DFT results

| formula | symmetry | theory | density of states within about 0.2 eV of the Fermi level [states/eV per atom] | mean Fermi velocity [10⁵ m/s] | energy relative to the P213 structure [meV/atom] |
|---|---|---|---|---|---|
| VSi | Fm$\bar{3}$m | OFR2 | 0.955 | 3.770 | 460.3 |